Calculated properties

Sc3Ru2In in P4/mmm by r2SCAN => net magnetization 0.00 μ_B/atom
Ca2NiCd in Cmcm by r2SCAN (remark: the magnetic order is undecided) => net magnetization 0.00 μ_B/atom
NaSmTiO4 in P4/nmm by r2SCAN (remark: 4f moments left out) => net magnetization 0.00 μ_B/atom
Ru7As in P-6m2 by r2SCAN => net magnetization 0.00 μ_B/atom
GeSiO4 in I41md by r2SCAN => net magnetization 0.00 μ_B/atom
YFeNiPt3 in P-6m2 by r2SCAN => net magnetization 0.67 μ_B/atom
rubidium hexafluorotitanate in P63mc by r2SCAN => net magnetization 0.00 μ_B/atom
GeB2O5 in P3221 by r2SCAN => net magnetization 0.00 μ_B/atom
TiCrC2 in R-3m by r2SCAN => net magnetization 0.45 μ_B/atom
Zr3Te in I-4 by PBEsol => net magnetization 0.00 μ_B/atom
Ti3PtBe3Si2 in P-62m by r2SCAN => net magnetization 0.10 μ_B/atom
LiPdTe in F-43m by r2SCAN => net magnetization 0.00 μ_B/atom
platinum diarsenide in Pa-3 by r2SCAN => net magnetization 0.00 μ_B/atom
NaHg2O2Br in P6222 by r2SCAN => net magnetization 0.00 μ_B/atom
Cd2Pb3 in I4/mmm by r2SCAN => net magnetization 0.00 μ_B/atom
potassium peroxydicarbonate in P-1 by PBEsol => net magnetization 0.00 μ_B/atom
ScCd7 in Cmcm by r2SCAN => net magnetization 0.00 μ_B/atom
Ti2ZnC in R-3m by PBEsol => net magnetization 0.00 μ_B/atom
InGa2Se3 in C2/c by r²SCAN+rVV10 => net magnetization 0.00 μ_B/atom
Mg2HfAl5B4 in P-6m2 by PBEsol => net magnetization 0.00 μ_B/atom
Y4N2S3 in R-3m by r2SCAN => net magnetization 0.00 μ_B/atom
LuGaGeO5 in Pbam by r2SCAN => net magnetization 0.00 μ_B/atom
Ca2PtTiO6 in P21/c by r2SCAN => net magnetization 0.00 μ_B/atom
Li3Pa7P6S10 in P1 by r²SCAN+rVV10 => net magnetization 0.00 μ_B/atom
barium thioaluminate in I422 by r²SCAN+rVV10 => net magnetization 0.00 μ_B/atom
In2HSe3Cl in Cm by r²SCAN+rVV10 => net magnetization 0.00 μ_B/atom
dichlorophosphazene in Ibca by r²SCAN+D4 => net magnetization 0.00 μ_B/atom
Hf2AuBe2 in P4/mbm by r2SCAN => net magnetization 0.00 μ_B/atom
antiperovskite Sc3SnC by r²SCAN+rVV10 => net magnetization 0.00 μ_B/atom
NaLiMg2H6 in R3 by PBEsol => net magnetization 0.00 μ_B/atom
indium(III) selenide in C2/m by r2SCAN => net magnetization 0.00 μ_B/atom
TlInCl2 in P21/m by r²SCAN+rVV10 => net magnetization 0.00 μ_B/atom